{"formula": "thermal ALD of Rh on Rh(111) from Rh(acac)(CO)2, then AlH3(N(CH3)3)", "case": "doses: 10 Pa for 2 s then 100 Pa for 10 s, with 5 s purges, acac: acetylacetonate", "xc": "a mean-field microkinetic model on r2SCAN+rVV10//rev-vdW-DF2 (worse than guessing on published processes)", "remark": "this model missed its lab check; the model has no sink for the precursor's carbon, so any that stays limits growth; saturation is unsure, as dense layers rebuild the surface; the slab's lower magnetic state isn't used; unlimited, CVD-like growth from an endless supply of gas, off the film's composition, with solid C favoured; the co-reactant alone keeps depositing its own metal", "net growth per cycle of rhodium at a deposition temperature of 300 °C [atoms/nm²]": 0.99, "net growth per cycle of rhodium at a deposition temperature of 400 °C [atoms/nm²]": 16}
{"formula": "RhSi deposition by thermal ALD on (011)-oriented, silicon-terminated RhSi (isostructural with MnP, b < a < c) exposed to dicarbonyl(η5-cyclopentadienyl)rhodium and then SiH2I2 in each cycle", "case": "doses: 10 Pa for 2 s then 100 Pa for 10 s, with 5 s purges", "xc": "a mean-field microkinetic model on optB88-vdW//rev-vdW-DF2 (worse than guessing on published processes)", "remark": "this model missed its lab check; the model has no sink for the precursor's carbon, so any that stays limits growth; some by-products' volatility is assumed; no growth of RhSi, with solid SiC favoured; that may be false, as this functional puts deposition too far uphill; not yet steady", "net growth per cycle of rhodium at a deposition temperature of 100 °C [atoms/nm²]": 0.00, "net growth per cycle of silicon at a deposition temperature of 100 °C [atoms/nm²]": 0.0063}